r²SCAN gives Ga₃Pt₂ (P-3m1, #164) a square root of the c-axis mean-square displacement (MSD) of Pt at 298 K of 0.082 Å, an rms displacement of Pt perpendicular to c at 298 K of 0.087 Å, a square root of the c-axis mean-square displacement (MSD) of Ga at 298 K of 0.096 Å and an rms displacement of Ga perpendicular to c at 298 K of 0.090 Å.
r2SCAN+rVV10 gives C₆H₁₀EuN₃O₁₁P₂ (C2/c, #15) a square root of the a-axis mean-square displacement of P at 298 K of 0.112 Å, a √⟨u_b²⟩ of P at 298 K of 0.116 Å, a square root of the c-axis mean-square displacement (MSD) of P at 298 K of 0.099 Å, a square root of the a-axis mean-square displacement of O at 298 K of 0.150 Å, a √⟨u_b²⟩ of O at 298 K of 0.155 Å and a square root of the c-axis mean-square displacement (MSD) of O at 298 K of 0.168 Å.
r²SCAN predicts that NaSi₃BO₈ (P-1, #2) has a square root of the a-axis mean-square displacement of B at 298 K of 0.070 Å, a √⟨u_b²⟩ of B at 298 K of 0.071 Å, a square root of the c-axis mean-square displacement (MSD) of B at 298 K of 0.079 Å, a square root of the a-axis mean-square displacement of O at 298 K of 0.096 Å, a √⟨u_b²⟩ of O at 298 K of 0.094 Å and a square root of the c-axis mean-square displacement (MSD) of O at 298 K of 0.091 Å.
r²SCAN gives TaDy₃O₇ (C222₁, #20) a square root of the a-axis mean-square displacement of Dy at 298 K of 0.072 Å, a √⟨u_b²⟩ of Dy at 298 K of 0.069 Å, a square root of the c-axis mean-square displacement (MSD) of Dy at 298 K of 0.065 Å, a square root of the a-axis mean-square displacement of Ta at 298 K of 0.064 Å, a √⟨u_b²⟩ of Ta at 298 K of 0.054 Å and a square root of the c-axis mean-square displacement (MSD) of Ta at 298 K of 0.055 Å.
r²SCAN predicts that B-type yttrium oxide has a square root of the a-axis mean-square displacement of Y at 298 K of 0.073 Å, a √⟨u_b²⟩ of Y at 298 K of 0.063 Å, a square root of the c-axis mean-square displacement (MSD) of Y at 298 K of 0.069 Å, a square root of the a-axis mean-square displacement of O at 298 K of 0.089 Å, a √⟨u_b²⟩ of O at 298 K of 0.078 Å and a square root of the c-axis mean-square displacement (MSD) of O at 298 K of 0.081 Å.
r2SCAN+U predicts that nickelaustinite CaNiAsO₅H has a square root of the a-axis mean-square displacement of O at 298 K of 0.085 Å, a √⟨u_b²⟩ of O at 298 K of 0.091 Å and a square root of the c-axis mean-square displacement (MSD) of O at 298 K of 0.087 Å.
r2SCAN+rVV10 predicts that CaBa₂P₂ (P2₁/c, #14) has a square root of the a-axis mean-square displacement of Ba at 298 K of 0.128 Å, a √⟨u_b²⟩ of Ba at 298 K of 0.131 Å, a square root of the c-axis mean-square displacement (MSD) of Ba at 298 K of 0.121 Å, a square root of the a-axis mean-square displacement of Ca at 298 K of 0.110 Å, a √⟨u_b²⟩ of Ca at 298 K of 0.113 Å and a square root of the c-axis mean-square displacement (MSD) of Ca at 298 K of 0.116 Å.
r²SCAN gives kyanite-type Al2GeO5 (P-1) a square root of the a-axis mean-square displacement of O at 298 K of 0.064 Å, a √⟨u_b²⟩ of O at 298 K of 0.065 Å and a square root of the c-axis mean-square displacement (MSD) of O at 298 K of 0.062 Å.